Zr2SiN4 [Imma] by PBEsol => density 5.409 g/cm³, mean nearest-neighbour distance 2.000 Å, lattice parameter along the a axis 5.861 Å, lattice constant b 6.322 Å, unit-cell parameter c 8.835 Å, mean first-shell distance ⟨R⟩ for the Zr site 2.133 Å
SrB6 [Pm-3m] by PET-OMAD-S (machine-learned potential) (remark: without LO-TO splitting) => maximum zone-center phonon frequency (no LO-TO splitting) 1184 1/cm
CrGeTe3, sheet by PBEsol => ionisation energy 4.87 eV
WVS₂Se₂ [P3m1], +1.2% biaxial strain parallel to (0001) by LDA => average DOS within approximately ±0.2 eV of the Fermi level 0.482 states/eV per atom, spin polarisation near the Fermi level -20.56 %, largest local magnetic moment (spin contribution) 0.408 Bohr magnetons